amorphous La2O3–HfO2–Ta2O5 (45.5 mol% La2O3, 50.7 mol% HfO2, 3.7 mol% Ta2O5); r2SCAN with HSE06's shift (remark: a learned potential made the glass); calculated Tauc band gap 5.19 eV; n at 633 nm 2.094
amorphous SnO2–In2O3–SiO2–Ga2O3 (46.5 mol% SnO2, 17 mol% In2O3, 27.7 mol% SiO2, 8.8 mol% Ga2O3); r2SCAN+rVV10 (remark: a learned potential made the glass); density 5.549 g/cm^3; Young modulus 108 GPa; mean cation coordination number 5.21; avg. bond length 1.995 Å; ΔE_f -2.06 eV/atom
amorphous Al55Hf28Ti17 oxide; r2SCAN (remark: a learned potential made the glass); static dielectric constant 15.5
amorphous Si53Al47 oxide; a learned potential; density 2.468 g/cm^3; atomic number density 73.64 atoms/nm³; mean cation coordination number 4.135
amorphous Si31Te32Se37 (at.%); r2SCAN with HSE06's shift (remark: a learned potential made the glass); n at 1550 nm 2.454
amorphous Sb50S25Se25; r2SCAN (remark: a learned potential made the glass); static dielectric constant 29.6
amorphous Ge27Si22Te24Se27 (at.%); r2SCAN (remark: a learned potential made the glass); static dielectric constant 14.3
amorphous ZrO2–HfO2–GeO2 (63 mol% ZrO2, 26 mol% HfO2, 11 mol% GeO2); r2SCAN (remark: a learned potential made the glass); static dielectric constant 19.8